Calculated properties

When ordered WAl₀.₅In₀.₅O₄ (space group Cm) is calculated with r²SCAN, the energy of mixing from WAlO4 and WInO4 in the C2/m structure is 18.90 meV/atom.